With LDA, we obtain for Sc4CuRuAg4 [Cmmm, orthorhombic] (remark: doubtful: it includes the strain energy of another functional's geometry) an energy of mixing from Sc2RuAg2 and Sc2CuAg2 in the I4/mmm structure of 3.187 meV/atom.